First-principles data

At the B3LYP-D4/C-PCM level, the second saddle point along the reaction path for Ga–N bond rupture by H3PO4 in water-solvated GaCl2(H2O)-NH2 (cluster model for GaN) (3 further explicit waters, etchant at 1 mol/L, a path on which the metal first binds the new group; at this point: Ga-N breaks) shows a d(Ga–N) for the bond to the leaving group of 2.886 Å and an imaginary frequency magnitude of 142 1/cm.
At the B3LYP-D4/C-PCM level, the intermediate in the aqueous oxidation of the Ga-N bond of Ga(OH)2(H2O)-NH2 (a cluster model of GaN) by H2O2 (3 further explicit waters, etchant at 1 mol/L, multistep oxidation; at this point: with the bond whole and a new group other than water on the metal) shows a d(Ga–N) for the bond to the leaving group of 1.984 Å.